First-principles data

Calculations on Ag8Hg4Ge3TaTe8S8 (C2) with hybrid DFT (HSE06) yield a calculated E_g of 0.00 eV.